Calculated properties

compound, space group, theory, remark, ΔE_mix vs. I-4m2 Hg₃SeTe₂ and I-4m2 Cd₃SeTe₂ [meV per atom]
Cd3Hg3Se2Te4, C222, optB88-vdW, doubtful: it includes the strain energy of another functional's geometry, 3.764